Calculated properties

compound, symmetry, functional, remark, magnetization M [Bohr magnetons per atom]
C2HfSc, #166, PBEsol, -, 0.00
N10Sc7TaTi2, #10, r²SCAN, -, 0.00
O12Si5Zn2, #19, r²SCAN, -, 0.00
LuMg2N2, P-3m1, r2SCAN+rVV10, -, 0.00
Cs2Li3O4V, #72, r2SCAN+U, -, 0.00
Sc3Se2Si, #71, r²SCAN, -, 0.00
TeSe2, P-1, r²SCAN, -, 0.00
In2LiPt2Sn, #194, r²SCAN, -, 0.00
Zn2HfZrN4, Pmc21, r²SCAN, -, 0.00
BeTiCl4, Cmcm, r2SCAN+U+rVV10, -, 0.00
CPrSi2Ta2, #123, r²SCAN, 4f moments left out, 0.00
Bi2O12PbSi3Th, #198, r²SCAN, -, 0.00
AsIn3Te2, #164, r2SCAN+rVV10, -, 0.00
C2CaHf3N2, #194, r²SCAN, -, 0.00
Bi4Cu2Te, #12, r2SCAN+rVV10, -, 0.00
monoclinic Cu2GeS3, Cc, r²SCAN, -, 0.00
Co2P4Si, #227, r²SCAN, -, 0.00
BiIn2Te, #123, PBEsol, -, 0.00
ordered Mg0.2Cd0.8O, #12, HSE06, -, 0.00
As6H4Si2Zn3, #122, r2SCANh, -, 0.00
BaNb2O6, P4mm, r²SCAN, -, 0.00
Nb2VO4, Pnnm, r2SCAN+U, -, 0.00
B2O7Si2, #150, r²SCAN, -, 0.00
LiMgNaO4, #74, r2SCANh, -, 0.00